Simulation summary

Crystal; Space group; System; Method; Result
hexagonal Hf₂GaC; #194; element: Ga; r2SCAN, harmonic; "lowest optical phonon frequency ω_opt(Γ) in r2SCAN (< 0 if imaginary) 54 1/cm; highest zone-centre mode frequency from r²SCAN, neglecting LO–TO splitting 597 1/cm; lowest r2SCAN phonon frequency at zone-boundary points q = G/2 (negative if imaginary) 35 1/cm; r2SCAN most negative phonon frequency (0 if no imaginary modes) 0 1/cm; upper limit of the r2SCAN phonon spectrum 634 1/cm; first moment of the normalized r2SCAN phonon density of states 251 1/cm"
tetragonal CdBe₄Te₅; #115; -; r2SCAN+rVV10, harmonic; "lowest optical phonon frequency ω_opt(Γ) in r2SCAN (< 0 if imaginary) 19 1/cm; highest zone-centre mode frequency from r²SCAN, neglecting LO–TO splitting 522 1/cm; lowest r2SCAN phonon frequency at zone-boundary points q = G/2 (negative if imaginary) -14 1/cm; r2SCAN most negative phonon frequency (0 if no imaginary modes) -14 1/cm; upper limit of the r2SCAN phonon spectrum 523 1/cm"
SbAsO4; P21/m; -; r2SCAN+rVV10, harmonic; "lowest optical phonon frequency ω_opt(Γ) in r2SCAN (< 0 if imaginary) 39 1/cm; highest zone-centre mode frequency from r²SCAN, neglecting LO–TO splitting 899 1/cm; lowest r2SCAN phonon frequency at zone-boundary points q = G/2 (negative if imaginary) -51 1/cm; r2SCAN most negative phonon frequency (0 if no imaginary modes) -51 1/cm; upper limit of the r2SCAN phonon spectrum 944 1/cm"
orthorhombic ZnSnO₂F₂; #51; element: Sn; r2SCAN, harmonic; "lowest optical phonon frequency ω_opt(Γ) in r2SCAN (< 0 if imaginary) 49 1/cm; highest zone-centre mode frequency from r²SCAN, neglecting LO–TO splitting 770 1/cm; lowest r2SCAN phonon frequency at zone-boundary points q = G/2 (negative if imaginary) 22 1/cm; r2SCAN most negative phonon frequency (0 if no imaginary modes) 0 1/cm; upper limit of the r2SCAN phonon spectrum 770 1/cm; first moment of the normalized r2SCAN phonon density of states 319 1/cm"